Computed values

## β-Si3N4(0001) (NH2: 6.0 nm⁻², NH: 6.0 nm⁻²), band of the antisymmetric deformation of CH3 bonded to Si (4 modes per cell) at the reacting site after the step N-H* + SiMe2(NMe2)2 → N-SiMe2(NMe2)* + HNMe2, computational cell 1.5 nm² in area
r2SCAN+rVV10 results
remark: such values missed their lab check in r2SCAN+rVV10; the product may have lower forms
harmonic frequency ω of the band's lowest-frequency mode: 1439 1/cm
harmonic wave number of the uppermost mode in the band: 1464 1/cm